DFT-r2SCAN gives V12NiSi3 [Pmmm] a largest on-site spin moment (sphere-integrated) of 0.24 Bohr magnetons.
DFT-r2SCAN gives ZrNbCAs [P-3m1] an elastic constant C<sub>11</sub> of 322 GPa, an elastic constant C<sub>12</sub> of 103 GPa, an elastic constant C<sub>13</sub> of 134 GPa, an elastic constant C<sub>33</sub> of 348 GPa, an elastic constant C<sub>44</sub> of 164 GPa and an elastic constant C<sub>14</sub> of -4.0 GPa.
DFT-r2SCAN gives intermetallic ScNiRuZn [Pmmm] an intensity reflection coefficient at 450 nm of 48 %, an intensity reflection coefficient at 550 nm of 55 %, an intensity reflection coefficient at 633 nm of 59 % and an intensity reflection coefficient at 650 nm of 60 %.
r2SCAN+rVV10 gives ZnIBr [Ima2] an E<sub>form</sub> of -0.81 eV per atom.